Simulation summary

[r2SCAN+rVV10] CaBi2Nb2O9 (Cmc21), (110) surface: specific surface energy = 1.16 J m⁻²
[r2SCAN+rVV10] CdP4O11 (No. 2): magnetic moment = 0.00 μB/atom
[r2SCAN+rVV10] In2GeS (No. 115): magnetic moment = 0.00 μB/atom
[r²SCAN] HfGeTe3 (Pnma), (001) surface: ionization energy = 4.77 eV
[r2SCAN+U, with HSE06's ε∞] SrV2O5 (No. 59): maximum zone-center phonon frequency with LO-TO splitting = 1015 1/cm, greatest of the three principal refractive indices = 1.98
[r²SCAN] B3 magnesium selenide: formation enthalpy = -1.47 eV atom⁻¹; vs experiment: MgSe (phase not stated): formation enthalpy -272.9 kJ/mol
[r²SCAN] Ti2NiSi2 (No. 71): formation enthalpy = -0.79 eV atom⁻¹
[optB86b-vdW] 2H-NbSe2 (P63/mmc): crystal density = 6.46 g/cm^3, energy relative to competing phases = -35 meV atom⁻¹, D(EF) = 0.94 per eV per atom; vs experiment: density 6.28 g/cm³
[HSE] BaSrNBr (R3m): magnetic moment = 0.00 μB/atom
[HSE] AgClF (C2/c): atomic volume = 20.8 Å^3/atom
[r²SCAN] LaMn2Ge2 (No. 139), (112) surface plane: specific surface energy = 1.24 J m⁻²
[r2SCAN+DMFT at 600 K with a fixed double counting] Hf3Mn2Ga6 (No. 59): sensitivity of the electrical resistivity to a factor-of-ten decrease in the assumed scattering rate = 4 %, thermoelectric power factor S²σ of the paramagnetic phase at 600 K from DMFT = 0.0 μW/(cm K²), κe(600 K) from paramagnetic DMFT = 8.1 W/m·K